Computed values

LuBi3O6 (Pc) was studied in r2SCAN, where its volume equals 15.6 Å³/atom.
Within r2SCAN+rVV10, Rb$_2$ThSe$_3$ (C2/m) is found to have a K$_0$ of 32 GPa.
Within r2SCANh, PtSbP (P2$_1$3) is found to have a volume of 18.9 Å³/atom.
Within r2SCAN0, Cs$_2$PbF$_6$ (P-3m1) is found to have a formation energy per atom of -2.68 eV atom⁻¹.
Within r2SCAN, Ag$_2$Hg$_2$AsI$_3$ (Pmc2$_1$) (no spin) is found to have a volume of 34.6 Å³/atom.
Ni2Pt3 (C2/m) was studied in r2SCAN, where its G equals 82 GPa and its Young's modulus equals 219 GPa.
Within r2SCAN, the (201) surface of mercury sulfide (HgS) (C2/c) is found to have a surface energy of 0.21 J m⁻².
monoclinic arsenic telluride (temperature: 300, bands: hse06, carriers: holes, doping: 19) was studied in AMSET without the carriers' screening of phonons (r2SCAN's bands fitted to HSE06's, with spin-orbit coupling), where its Seebeck coefficient calculated with AMSET at 300 K and a hole concentration of 10¹⁹ cm⁻³ equals 217 μV K⁻¹, its maximum p-type power factor at 300 K from AMSET equals 19.2 μW/(cm K²), its maximum p-type power factor along the best axis at 300 K from AMSET equals 28.6 μW/(cm K²), its ratio of the maximum p-type power factor along the best axis to the worst-axis power factor at the same carrier concentration (AMSET, 300 K) equals 9.2 and its p-type zT_max at 300 K for an assumed κ$_{lat}$ equals 0.48.